Simulation summary

According to r2SCAN+rVV10, the reaction MoO2Cl2 → MoO2Cl* + Cl* at a full inhibitor layer of 2,2,6,6-tetramethyl-3,5-heptanedione (enol) (bound by Hthd → C11H19O2* + ½ H2; 1.3 per nm²), less one molecule per cell, on Mo(110) (clean surface) (cell footprint 1.54 nm²) (remark: not checked against measurements) has a reaction energy (from the separated reactants to the adsorbed products) of -5.58 eV.